anatase TiO2:Hf (1 Hf_Ti per 8 f.u.), P-42m phase, (101) film, biaxial strain of 0%
functional: r2SCAN+rVV10
remark: not checked against measurements
elastic strain energy relative to the stress-free state: 0.0 meV per formula unit
in-plane stress (σ_xx + σ_yy)/2 (tensile positive): 0.0 GPa